First-principles data

compound, space group, functional, density of states within about 0.2 eV of the Fermi level [states/eV per atom]
Al₂CaCGe, P3m1, GGA-PBE, 0.204